DFT results

SiBr3Cl on Si-terminated C54-TiSi2(111) | rev-vdW-DF2 | Cl–Si bond length in the adsorbate 2.04 Å | Si–Br bond length in the adsorbate 2.21 Å